formula & space group & functional & wavenumber of the lowest-lying optical phonon at the Brillouin zone centre (negative if imaginary) [1/cm] \\
\hline
NbCo4Ru5 & P4/mmm & PET-OMat-S (machine-learned potential) & 57.16 \\
V2NiAl2B2 & Cmmm & SevenNet-l3i5 (machine-learned potential) & 133.4 \\